Q: What does harmonic transition-state theory on r2SCAN+rVV10//rev-vdW-DF2 give for breakdown of RhCl(CO)2 already adsorbed on rhodium (100) into RhCl(CO)* and CO* (remark: the same calculation in rev-vdW-DF2 missed its lab check on barriers; it probably has a faster way to split)?
A: The log₁₀ of the forward rate constant k_f (s⁻¹) at 200 °C is 12.4, the log₁₀ of the forward rate constant k_f (s⁻¹) at 300 °C is 12.5, the log₁₀ of the forward rate constant k_f (s⁻¹) at 400 °C is 12.5, the log10 of the site-normalized backward rate constant in s⁻¹ at unit coverages, 300 °C is 9.2 and the reactive sticking coefficient at 300 °C (log10) is 0.0.

Q: What does HSE give for a vanadium substitutional on aluminum in alpha-Al2O3 in R-3c, No. 167 (charge +1, spin 1/2, about C1 symmetry, nucleus: O with 1 V at 1.80 Å and 3 Al at 1.91 to 2.07 Å, 1.8 Å from the atom with the most spin)?
A: The l = 1 component of the spin population in the atom's PAW sphere is -0.028 electrons.